{"formula": "intergranular diffusion of S along the Σ5 (310)[001] symmetrical tilt boundary in fcc Au", "xc": "RPBE", "remark": "the same calculation in r2SCAN missed its lab check; may depend on the cell's width", "migration energy of the S–vacancy pair on Au sites along [1-30] [eV]": 0.58}